Simulation summary

We ran r2SCAN meta-GGA on AgMgPO4 [I-4] (at 300 K) and found that its κph ∥ a is 2.1 W/(m K), its phonon thermal conductivity along b is 2.1 W/(m K) and its LTC along the c-axis is 1.8 W/(m K).
When lacroixite (NaAl(PO4)F) (300 K) is calculated with r2SCAN meta-GGA, the κph ∥ a is 5.6 W/(m K), the phonon thermal conductivity along b is 5.8 W/(m K) and the LTC along the c-axis is 5.1 W/(m K).
We ran r2SCAN meta-GGA on YCu2O4 [C2/c] (at 300 K) and found that its lattice heat conductivity is 18 W/(m K), its κ_lat without phonon-isotope scattering is 19 W/(m K), its lattice thermal conductivity at a grain size of 100 nm is 10 W/(m K), its lattice thermal diffusivity (D_lat) is 6.2 mm²/s, its volumetric heat capacity at constant volume is 2.96 MJ/(m³ K) and its heat-capacity-weighted anharmonic phonon linewidth as a percentage of frequency is 0.92.
We ran r2SCAN+U on CaMg2VF8 [Cmmm] (at 300 K) and found that its lattice heat conductivity is 9.4 W/(m K), its κ_lat without phonon-isotope scattering is 9.4 W/(m K), its lattice thermal conductivity at a grain size of 100 nm is 7.6 W/(m K), its lattice thermal diffusivity (D_lat) is 3.4 mm²/s, its volumetric heat capacity at constant volume is 2.78 MJ/(m³ K) and its heat-capacity-weighted anharmonic phonon linewidth as a percentage of frequency is 2.1.
When hexagonal Tb3CuSnS7 [#173] (600 K) is calculated with r2SCAN meta-GGA, the κph ∥ a is 0.61 W/(m K), the phonon thermal conductivity along b is 0.61 W/(m K) and the LTC along the c-axis is 0.73 W/(m K).
We ran r2SCAN+U on orthorhombic Mg3Mn2O8 [#64] (300 K) and found that its lattice heat conductivity is 8.8 W/(m K), its κ_lat without phonon-isotope scattering is 8.9 W/(m K), its lattice thermal conductivity at a grain size of 100 nm is 5.7 W/(m K), its lattice thermal diffusivity (D_lat) is 3.2 mm²/s, its volumetric heat capacity at constant volume is 2.80 MJ/(m³ K) and its heat-capacity-weighted anharmonic phonon linewidth as a percentage of frequency is 1.6.
We ran r2SCAN meta-GGA on kusachiite (Bi2CuO4) (600 K) and found that its κph ∥ a is 2.4 W/(m K), its phonon thermal conductivity along b is 2.4 W/(m K) and its LTC along the c-axis is 2.8 W/(m K).
When monoclinic KNdGeS4 [#4] (300 K) is calculated with r2SCAN+rVV10, the κph ∥ a is 1.3 W/(m K), the phonon thermal conductivity along b is 1.1 W/(m K) and the LTC along the c-axis is 0.62 W/(m K).
We ran r2SCAN meta-GGA on monoclinic LuNbO4 [#13] (600 K) and found that its κph ∥ a is 3.2 W/(m K), its phonon thermal conductivity along b is 2.6 W/(m K) and its LTC along the c-axis is 3.5 W/(m K).
We ran r2SCAN+rVV10 on CrTeSe4 [C2/m] (at 600 K) and found that its lattice heat conductivity is 4.1 W/(m K), its κ_lat without phonon-isotope scattering is 4.2 W/(m K), its lattice thermal conductivity at a grain size of 100 nm is 3.0 W/(m K), its lattice thermal diffusivity (D_lat) is 2.4 mm²/s, its volumetric heat capacity at constant volume is 1.69 MJ/(m³ K) and its heat-capacity-weighted anharmonic phonon linewidth as a percentage of frequency is 2.3.
We ran r2SCAN meta-GGA on orthorhombic Zn2(SeO3)F2 [#62] (300 K) and found that its lattice heat conductivity is 3.2 W/(m K), its κ_lat without phonon-isotope scattering is 3.3 W/(m K), its lattice thermal conductivity at a grain size of 100 nm is 2.5 W/(m K), its lattice thermal diffusivity (D_lat) is 1.2 mm²/s, its volumetric heat capacity at constant volume is 2.79 MJ/(m³ K) and its heat-capacity-weighted anharmonic phonon linewidth as a percentage of frequency is 3.0.
When rhombohedral Y3RuO6 [#148] (300 K) is calculated with r2SCAN meta-GGA, the κph ∥ a is 8.4 W/(m K), the phonon thermal conductivity along b is 8.4 W/(m K) and the LTC along the c-axis is 6.2 W/(m K).